Relaxed structures from a DFT study of ZnO (P63mc); wurtzite structure, under a constant hydrostatic tension of 2 GPa, in tension along [0001]

They can include metastable forms, forms that only their symmetry keeps from distorting, and reference structures, such as a clean host or a free molecule. Many lattices were held, and may come from another functional.

The crystal (ZnO), relaxed in r2SCAN with its tensile strain held at 1% and its other strains free, under a hydrostatic tension of 2 GPa:
{"group": "P6_3mc", "cell": {"a": 3.244, "c": 5.294}, "sites": [["O", "2b", "1/3", "2/3", 0.3768], ["Zn", "2b", "1/3", "2/3", 0.0002]]}

The crystal (ZnO), relaxed in r2SCAN with its tensile strain held at 2.5% and its other strains free, under a hydrostatic tension of 2 GPa:
{"group": "P6_3mc", "cell": {"a": 3.23, "c": 5.373}, "sites": [["O", "2b", "1/3", "2/3", 0.3746], ["Zn", "2b", "1/3", "2/3", 0.0024]]}

The crystal (ZnO), relaxed in r2SCAN with its tensile strain held at 5% and its other strains free, under a hydrostatic tension of 2 GPa:
{"group": "P6_3mc", "cell": {"a": 3.206, "c": 5.504}, "sites": [["O", "2b", "1/3", "2/3", 0.3714], ["Zn", "2b", "1/3", "2/3", 0.0056]]}

The crystal (ZnO), relaxed in r2SCAN with its tensile strain held at 7.5% and its other strains free, under a hydrostatic tension of 2 GPa:
{"group": "P6_3mc", "cell": {"a": 3.184, "c": 5.635}, "sites": [["O", "2b", "1/3", "2/3", 0.3689], ["Zn", "2b", "1/3", "2/3", 0.0081]]}

The crystal (ZnO), relaxed in r2SCAN with its tensile strain held at 10% and its other strains free, under a hydrostatic tension of 2 GPa:
{"group": "P6_3mc", "cell": {"a": 3.165, "c": 5.766}, "sites": [["O", "2b", "1/3", "2/3", 0.3672], ["Zn", "2b", "1/3", "2/3", 0.0098]]}

The crystal (ZnO), relaxed in r2SCAN with its tensile strain held at 12.5% and its other strains free, under a hydrostatic tension of 2 GPa:
{"group": "P6_3mc", "cell": {"a": 3.154, "c": 5.897}, "sites": [["O", "2b", "1/3", "2/3", 0.367], ["Zn", "2b", "1/3", "2/3", 0.01]]}

The crystal (ZnO), relaxed in r2SCAN with its tensile strain held at 17.5% and its other strains free, under a hydrostatic tension of 2 GPa:
{"group": "P6_3mc", "cell": {"a": 3.235, "c": 6.159}, "sites": [["O", "2b", "1/3", "2/3", 0.399], ["Zn", "2b", "1/3", "2/3", 0.978]]}

The crystal (ZnO), relaxed in r2SCAN with its tensile strain held at 16.25% and its other strains free, under a hydrostatic tension of 2 GPa:
{"group": "P6_3mc", "cell": {"a": 3.156, "c": 6.094}, "sites": [["O", "2b", "1/3", "2/3", 0.3723], ["Zn", "2b", "1/3", "2/3", 0.0047]]}

The crystal (ZnO), relaxed in r2SCAN with its tensile strain held at 15.61% and its other strains free, under a hydrostatic tension of 2 GPa:
{"group": "P6_3mc", "cell": {"a": 3.155, "c": 6.06}, "sites": [["O", "2b", "1/3", "2/3", 0.371], ["Zn", "2b", "1/3", "2/3", 0.006]]}

The crystal (ZnO), relaxed in r2SCAN with its tensile strain held at 15% and its other strains free, under a hydrostatic tension of 2 GPa:
{"group": "P6_3mc", "cell": {"a": 3.151, "c": 6.028}, "sites": [["O", "2b", "1/3", "2/3", 0.3693], ["Zn", "2b", "1/3", "2/3", 0.0077]]}

The crystal (ZnO), relaxed in PBEsol with its tensile strain held at 1% and its other strains free, under a hydrostatic tension of 2 GPa:
{"group": "P6_3mc", "cell": {"a": 3.236, "c": 5.295}, "sites": [["O", "2b", "1/3", "2/3", 0.3763], ["Zn", "2b", "1/3", "2/3", 0.0007]]}

The crystal (ZnO), relaxed in PBEsol with its tensile strain held at 2.5% and its other strains free, under a hydrostatic tension of 2 GPa:
{"group": "P6_3mc", "cell": {"a": 3.221, "c": 5.374}, "sites": [["O", "2b", "1/3", "2/3", 0.3741], ["Zn", "2b", "1/3", "2/3", 0.0029]]}

The crystal (ZnO), relaxed in PBEsol with its tensile strain held at 5% and its other strains free, under a hydrostatic tension of 2 GPa:
{"group": "P6_3mc", "cell": {"a": 3.197, "c": 5.505}, "sites": [["O", "2b", "1/3", "2/3", 0.371], ["Zn", "2b", "1/3", "2/3", 0.006]]}

The crystal (ZnO), relaxed in PBEsol with its tensile strain held at 7.5% and its other strains free, under a hydrostatic tension of 2 GPa:
{"group": "P6_3mc", "cell": {"a": 3.177, "c": 5.636}, "sites": [["O", "2b", "1/3", "2/3", 0.3685], ["Zn", "2b", "1/3", "2/3", 0.0085]]}

The crystal (ZnO), relaxed in PBEsol with its tensile strain held at 10% and its other strains free, under a hydrostatic tension of 2 GPa:
{"group": "P6_3mc", "cell": {"a": 3.158, "c": 5.767}, "sites": [["O", "2b", "1/3", "2/3", 0.3668], ["Zn", "2b", "1/3", "2/3", 0.0102]]}

The crystal (ZnO), relaxed in PBEsol with its tensile strain held at 12.5% and its other strains free, under a hydrostatic tension of 2 GPa:
{"group": "P6_3mc", "cell": {"a": 3.144, "c": 5.898}, "sites": [["O", "2b", "1/3", "2/3", 0.3663], ["Zn", "2b", "1/3", "2/3", 0.0107]]}

The crystal (ZnO), relaxed in PBEsol with its tensile strain held at 17.5% and its other strains free, under a hydrostatic tension of 2 GPa:
{"group": "P6_3mc", "cell": {"a": 3.277, "c": 6.16}, "sites": [["O", "2b", "1/3", "2/3", 0.4389], ["Zn", "2b", "1/3", "2/3", 0.9381]]}

The crystal (ZnO), relaxed in PBEsol with its tensile strain held at 16.25% and its other strains free, under a hydrostatic tension of 2 GPa:
{"group": "P6_3mc", "cell": {"a": 3.157, "c": 6.095}, "sites": [["O", "2b", "1/3", "2/3", 0.3737], ["Zn", "2b", "1/3", "2/3", 0.0033]]}

The crystal (ZnO), relaxed in PBEsol with its tensile strain held at 15.93% and its other strains free, under a hydrostatic tension of 2 GPa:
{"group": "P6_3mc", "cell": {"a": 3.148, "c": 6.078}, "sites": [["O", "2b", "1/3", "2/3", 0.3713], ["Zn", "2b", "1/3", "2/3", 0.0057]]}

The crystal (ZnO), relaxed in PBEsol with its tensile strain held at 15.62% and its other strains free, under a hydrostatic tension of 2 GPa:
{"group": "P6_3mc", "cell": {"a": 3.146, "c": 6.062}, "sites": [["O", "2b", "1/3", "2/3", 0.3707], ["Zn", "2b", "1/3", "2/3", 0.0063]]}

The crystal (ZnO), relaxed in PBEsol with its tensile strain held at 15% and its other strains free, under a hydrostatic tension of 2 GPa:
{"group": "P6_3mc", "cell": {"a": 3.144, "c": 6.029}, "sites": [["O", "2b", "1/3", "2/3", 0.3693], ["Zn", "2b", "1/3", "2/3", 0.0077]]}

The crystal (ZnO), relaxed in RPBE with its tensile strain held at 1% and its other strains free, under a hydrostatic tension of 2 GPa:
{"group": "P6_3mc", "cell": {"a": 3.331, "c": 5.443}, "sites": [["O", "2b", "1/3", "2/3", 0.3768], ["Zn", "2b", "1/3", "2/3", 0.0002]]}

The crystal (ZnO), relaxed in RPBE with its tensile strain held at 2.5% and its other strains free, under a hydrostatic tension of 2 GPa:
{"group": "P6_3mc", "cell": {"a": 3.318, "c": 5.524}, "sites": [["O", "2b", "1/3", "2/3", 0.375], ["Zn", "2b", "1/3", "2/3", 0.002]]}

The crystal (ZnO), relaxed in RPBE with its tensile strain held at 5% and its other strains free, under a hydrostatic tension of 2 GPa:
{"group": "P6_3mc", "cell": {"a": 3.298, "c": 5.658}, "sites": [["O", "2b", "1/3", "2/3", 0.3728], ["Zn", "2b", "1/3", "2/3", 0.0042]]}

The crystal (ZnO), relaxed in RPBE with its tensile strain held at 7.5% and its other strains free, under a hydrostatic tension of 2 GPa:
{"group": "P6_3mc", "cell": {"a": 3.281, "c": 5.793}, "sites": [["O", "2b", "1/3", "2/3", 0.3716], ["Zn", "2b", "1/3", "2/3", 0.0054]]}

The crystal (ZnO), relaxed in RPBE with its tensile strain held at 10% and its other strains free, under a hydrostatic tension of 2 GPa:
{"group": "P6_3mc", "cell": {"a": 3.273, "c": 5.928}, "sites": [["O", "2b", "1/3", "2/3", 0.3727], ["Zn", "2b", "1/3", "2/3", 0.0043]]}

The crystal (ZnO), relaxed in RPBE with its tensile strain held at 12.5% and its other strains free, under a hydrostatic tension of 2 GPa:
{"group": "P6_3mc", "cell": {"a": 3.279, "c": 6.063}, "sites": [["O", "2b", "1/3", "2/3", 0.3791], ["Zn", "2b", "1/3", "2/3", 0.9979]]}

The crystal (ZnO), relaxed in RPBE with its tensile strain held at 11.87% and its other strains free, under a hydrostatic tension of 2 GPa:
{"group": "P6_3mc", "cell": {"a": 3.276, "c": 6.029}, "sites": [["O", "2b", "1/3", "2/3", 0.3767], ["Zn", "2b", "1/3", "2/3", 0.0003]]}

The crystal (ZnO), relaxed in RPBE with its tensile strain held at 11.25% and its other strains free, under a hydrostatic tension of 2 GPa:
{"group": "P6_3mc", "cell": {"a": 3.274, "c": 5.995}, "sites": [["O", "2b", "1/3", "2/3", 0.3749], ["Zn", "2b", "1/3", "2/3", 0.0021]]}
